Task: estimate the PET-OMat-S (machine-learned potential) result for Os3As2 (P-3m1) (+1.5% shear strain between [0001] and [11-20]) (remark: without LO-TO splitting).
Answer: highest-frequency Γ mode without LO–TO splitting 261 cm⁻¹

Task: estimate the HSE result for Al4AsP3 (Pmm2).
Answer: conduction-band effective mass 0.30 m_0

Q: What does r2SCAN+D3(BJ) give for Br5 Ca2 Cd1 I1 (Cm, No. 8) (under uniaxial strain of +2.4% in the [010] direction)?
A: The wavenumber of the lowest-lying optical phonon at the Brillouin zone centre (negative if imaginary) is 31.76 cm⁻¹.

Task: estimate the sX-LDA result for Cd2 Hg1 Se4 Zn1 (Cm, No. 8).
Answer: volume per atom 26.7 Å³ per atom

Q: What does HSE give for Co1 Ga1 Ni1 Zn1 (I$\bar{4}$m2, No. 119)?
A: The ΔE$_f$ is -0.13 eV per atom.

Q: What does HSE give for Li1 Lu1 O2 (P6$_3$/mmc, No. 194)?
A: The calculated band gap is 4.51 eV.

Q: What does r²SCAN give for Al1 In1 Te3 (R3c, No. 161)?
A: The ρ is 5.864 g/cc, the mean distance to the closest neighbouring atom is 2.806 Å, the a-axis lattice constant is 7.257 Å, the c-axis length is 19.54 Å and the average distance from the Te site to its 4 nearest neighbors is 2.905 Å.

Q: What does GGA-PBEsol give for Al1 O3 Sc1 (Pm$\bar{3}$m, No. 221)?
A: The calculated minimum direct band gap is 2.270 eV.

Task: estimate the PET-OMat-S+D3(BJ) (machine-learned potential) result for La1 Mg1 N1 S1 (P4/mmm, No. 123).
Answer: ΔE$_f$ -1.39 eV per atom

Q: What does PBEsol+SOC give for Mg2 Ti3 (R$\bar{3}$m, No. 166)?
A: The total magnetic moment per atom is 0.43 μ_B/atom.

Task: estimate the GGA-PBEsol result for Cu1 Mg3 Rh2 (P4/mmm, No. 123).
Answer: C$_{33}$ 167.5 GPa, C$_{44}$ 65.54 GPa, intraband plasma frequency ω$_p$ (isotropic average) 5.258 eV, ω$_p$ (basal plane) 5.080 eV, Drude ħω_p (c-axis component) 5.599 eV and orientationally averaged ρλ figure of merit 12.38 10⁻¹⁶ Ω m²

Task: estimate the GGA-PBEsol result for Al1 Cd2 Na1 S4 (I$\bar{4}$2m, No. 121).
Answer: volume per atom 23.6 Å³ per atom

Q: What does r2SCAN+SOC give for Mg1 Se2 Te3 Zn4 (R3m, No. 160) (under uniaxial strain of +1% in the [1$\bar{1}$00] direction)?
A: The calculated band gap is 0.85 eV.

Task: estimate the GGA-PBEsol result for CaAg3Zn2 (P6/mmm).
Answer: volume per atom 18.9 Å³ per atom

Q: What does GGA-PBEsol give for AlGa3P3As (R3m)?
A: The wavenumber of the lowest-lying optical phonon at the Brillouin zone centre (negative if imaginary) is 61.69 cm⁻¹.

Q: What does GGA-PBEsol give for Bi (I4/mmm, No. 139)?
A: The DOS within ~0.2 eV of E$_F$ is 0.705 states/eV per atom, the ⟨v$_F$⟩ is 12.83 10⁵ m/s, the C$_{11}$ is 93.14 GPa, the C$_{12}$ is 32.44 GPa, the C$_{13}$ is 56.30 GPa and the C$_{33}$ is 58.00 GPa.

Task: estimate the r²SCAN result for HgBe3S2Se2 (Pmm2).
Answer: volume per atom 18.3 Å³ per atom

Task: estimate the LDA result for Pb3 Se4 Sn2 Te1 (R3m, No. 160) (remark: without LO-TO splitting).
Answer: highest-frequency Γ mode without LO–TO splitting 155 cm⁻¹

Q: What does optB86b-vdW give for Ac1 Rb1 Se2 (P6$_3$/mmc, No. 194)?
A: The volume per atom is 35.8 Å³ per atom.

Task: estimate the r²SCAN result for Ca1 La2 Rh1 Sr1 (P4/mmm, No. 123).
Answer: ΔE$_f$ -0.32 eV per atom

Q: What does GGA-PBEsol give for Cu3 Pt2 (C2/m, No. 12)?
A: The v$_L$ (polycrystal) is 4.412 km/s, the v$_t$ (polycrystal) is 1.961 km/s and the elastic Debye temperature θ$_D$ is 280.4 K.

Q: What does GGA-PBEsol give for In2 Ni1 (P4/mmm, No. 123)?
A: The C$_{13}$ is 67.29 GPa, the C$_{33}$ is 170.6 GPa, the C$_{44}$ is 33.87 GPa, the Voigt-Reuss-Hill Poisson ratio ν$_{VRH}$ is 0.303, the v$_L$ (polycrystal) is 4.222 km/s and the v$_t$ (polycrystal) is 2.244 km/s.

Task: estimate the MACE-MPA-0 (machine-learned potential) result for Hf1 N4 Nb1 Ti2 (P3m1, No. 156).
Answer: C$_{44}$ 140.6 GPa, Voigt-Reuss-Hill Poisson ratio ν$_{VRH}$ 0.247, v$_L$ (polycrystal) 7.691 km/s, v$_t$ (polycrystal) 4.455 km/s and elastic Debye temperature θ$_D$ 675.5 K

Task: estimate the HSE result for Al1 Nb1 O4 (Cmmm, No. 65) (biaxial ε$_∥$ = +1%, (100) plane).
Answer: calculated minimum direct band gap 3.110 eV, strain-induced change in total energy 3.558 meV/atom and ⟨σ$_∥$⟩ (tension positive) 5.920 GPa